With r2SCAN+rVV10, we obtain for hexagonal Sr9O7 in P-6m2 a bulk modulus K of 61 GPa.